DFT-PBE run on Pb2BiNbO6 in Amm2 finished: density = 7.446 g/cm^3, average nearest-neighbor distance ⟨d_NN⟩ = 2.070 Å, length of lattice vector a = 8.066 Å, length of lattice vector b = 6.395 Å, c-axis length = 7.023 Å, mean Bi-site bond distance (CN = 2) = 2.242 Å